Simulation summary

hydrogen–iron neutral-atom pair in isolation, lowest electronic state found
functional: scalar-relativistic r2SCAN
highest occupied orbital energy (0.6 Å apart): -5.14 eV
highest occupied orbital energy (0.7 Å apart): -5.02 eV
highest occupied orbital energy (0.8 Å apart): -4.84 eV
highest occupied orbital energy (0.9 Å apart): -4.66 eV
highest occupied orbital energy (1 Å apart): -4.49 eV
highest occupied orbital energy (1.1 Å apart): -4.34 eV